Compound	Symmetry	Theory	Result
C6H8Cl4N4Pt	C2/c	r2SCAN+rVV10	hole mass (at 4° from [101]) 7.7 m_e; hole mass (along b) 30 m_e; hole mass (at 23° from a) 44 m_e
NH4AuWSe4	No. 82	r2SCAN+rVV10	hole mass (in the ab plane) 4.2 m_e; hole mass (along c) 0.68 m_e
CoRhF6	No. 5	r2SCAN+U	hole mass (at 8° from [101]) 3.8 m_e; hole mass (along b) 9.9 m_e; hole mass (at 5° from [10−1]) 19 m_e
Rb2TmYS4	No. 10	r2SCAN+rVV10	hole mass (along b) 0.63 m_e; hole mass (along a) 0.63 m_e; hole mass (normal to the ab plane) 4.5 m_e
C9H8O4S	No. 2	r2SCAN+rVV10	hole mass (at 26° from [1−11]) 1.3 m_e; hole mass (at 17° from [11−1]) 3.6 m_e
LiAc4RhO8	No. 65	r2SCAN	hole mass (along b) 12 m_e; hole mass (along a) 23 m_e
NaAcTe2O8	No. 82	r2SCAN	hole mass (in the ab plane) 12 m_e; hole mass (along c) 21 m_e
CdZn3O4	Pmn21	r2SCAN	hole mass (along a) 1.6 m_e; hole mass (along b) 1.6 m_e; hole mass (along c) 2.6 m_e
C5H6N2OS	No. 14	r2SCAN+rVV10	hole mass (at 3° from c) 2.0 m_e; hole mass (along b) 2.4 m_e; hole mass (at 3° from the normal to the bc plane) 10 m_e
Y2CoAlO6	No. 14	r2SCAN+U	hole mass (at 5° from the normal to the bc plane) 3.2 m_e; hole mass (along b) 3.6 m_e; hole mass (at 5° from c) 4.5 m_e
Pt2ZrO6	No. 162	r2SCAN	hole mass (in the ab plane) 4.4 m_e; hole mass (along c) 2.7 m_e
CuFeBr3Cl	No. 1	r2SCAN+U+rVV10	hole mass (along [110]) 3.4 m_e; hole mass (at 11° from the normal to the ab plane) 10 m_e; hole mass (at 11° from [1−10]) 15 m_e
rubidium calcium niobate	No. 123	r2SCAN	hole mass (in the ab plane) 2.3 m_e
Cs3TlCe2Te6	No. 12	r2SCAN+rVV10	hole mass (at 13° from a) 1.8 m_e; hole mass (along b) 2.6 m_e; hole mass (at 13° from the normal to the ab plane) 13 m_e
HgBeTe2	No. 115	r2SCAN+rVV10	hole mass (in the ab plane) 0.37 m_e; hole mass (along c) 0.45 m_e
K3La2InS6	No. 12	r2SCAN+rVV10	hole mass (along b) 2.0 m_e; hole mass (at 2° from a) 2.0 m_e; hole mass (at 2° from the normal to the ab plane) 4.9 m_e
CsK2RhO4	No. 121	r2SCAN	hole mass (in the ab plane) 5.7 m_e
Ga2Te2Se	No. 9	r2SCAN+rVV10	hole mass (at 7° from c) 0.50 m_e; hole mass (at 7° from the normal to the bc plane) 0.94 m_e; hole mass (along b) 1.9 m_e
low-temperature orthorhombic lanthanum cuprate	-	r2SCAN	hole mass (along c) 0.48 m_e; hole mass (along a) 3.6 m_e
Na2MgCl4	No. 55	r2SCAN	hole mass (along b) 2.2 m_e; hole mass (along a) 3.8 m_e; hole mass (along c) 4.9 m_e
Ba5Dy8Zn4O21	No. 87	r2SCAN	hole mass (in the ab plane) 4.9 m_e; hole mass (along c) 0.61 m_e
Cs2HgS2	Pbam	r2SCAN+rVV10	hole mass (along c) 1.8 m_e; hole mass (along a) 7.7 m_e; hole mass (along b) 29 m_e
tin(IV) pyrophosphate	No. 14	r2SCAN	hole mass (at 15° from [101]) 5.6 m_e; hole mass (along b) 7.2 m_e; hole mass (at 12° from [10−1]) 10 m_e
Cu10Te4S13	Cm	r2SCAN	hole mass (at 11° from c) 0.63 m_e; hole mass (along b) 1.9 m_e; hole mass (at 11° from the normal to the bc plane) 2.0 m_e